BaSr2Ca4 (11-20) surface (#156), slab thickness = 6.0 Å by PET-MAD-S 1.6 (machine-learned potential) -> surface energy per unit area 0.45 J/m2
BaCaAsF (101) surface (#129), slab thickness = 8.4 Å by SevenNet-l3i5+D3(BJ) (machine-learned potential) (remark: doubtful: the cells may differ in a second way, such as a distortion that only some of them made, so their differences needn't come from the stated change) -> surface energy per unit area 0.46 J/m2
TaNb2 (010) surface (#65), slab thickness = 20.8 Å by DFT-PBEsol -> surface energy per unit area 2.50 J/m2
WCo2Al (P4/mmm), (110) surface, 9.6 Å film by DFT (LDA) (remark: doubtful: it includes the strain energy of another functional's geometry) -> surface energy per unit area 3.16 J/m2